Calculated properties

With r²SCAN, we obtain for tetragonal NbMn₂Ni₉ (space group P4/mmm, tetragonal) (remark: the magnetic order is undecided) a magnetic moment of 0.9 μB/atom.
With r²SCAN, we obtain for BiZn32Ta15O72 (space group P3) a magnetic moment of 0.0 μB/atom.
With optB86b-vdW, we obtain for tetragonal Ba₂Zn (space group I4/mmm, tetragonal) a magnetic moment of 0.0 μB/atom.
Calculations on rhombohedral La₃BiO₆ (space group R-3, rhombohedral) with r²SCAN yield a magnetic moment of 0.0 μB/atom.
Calculations on Ba2NbF8 (space group Pnma) with r²SCAN (remark: the magnetic order is undecided) yield a magnetic moment of 0.1 μB/atom.
Calculations on tetragonal Hg₄TeSe₃ (space group I-42m, tetragonal) with r2SCAN+rVV10 yield a magnetic moment of 0.0 μB/atom.
With r²SCAN, we obtain for monoclinic Mg₂GaPN₄ (space group Pc, monoclinic) a magnetic moment of 0.0 μB/atom.
With optB86b-vdW, we obtain for CaPbTe2 (space group R-3m) a magnetic moment of 0.0 μB/atom.